Simulation summary

r2SCAN gives a (101̄0) slab of NiAs-type BiNi (14.2-Å-thick slab) (remark: doubtful: the k-mesh, or the interpolation on it, may be too coarse) a N(E) within ~0.2 eV of EF of 0.687 states/eV per atom.